First-principles data

HfO2 (space group Pca21), Y on Hf's site next to Zr on Hf's site, charge +1, spin 1, about C1 symmetry, nucleus: Hf with 7 O at 2.05 to 2.21 Å, 4.2 Å from the atom with the most spin | r²SCAN on HSE06 geometries (remark: the electron may be partly the host's own) | spin-up minus spin-down electron count in the atom's Voronoi cell -0.017 electrons